{"compound": "tetragonal CuAu2", "space_group": "#140", "method": "MS-PBEl", "remark": "doubtful", "density of states within about 0.2 eV of the Fermi energy [states/eV per atom]": 0.333}
{"compound": "AlB2P3", "space_group": "P3m1", "system": "at 5 GPa", "method": "mTASK", "density of states within about 0.4 eV of the Fermi energy [states/eV per atom]": 0.056}
{"compound": "AgGa3As2Te2", "space_group": "P-4m2", "method": "HSE06", "lowest ω_opt(Γ) (< 0 if imaginary) [cm⁻¹]": 31.25}
{"compound": "tetragonal GaInAu2S4", "space_group": "#82", "method": "optB88-vdW", "remark": "doubtful: it includes the strain energy of another functional's geometry", "formation energy [eV/atom]": -0.4}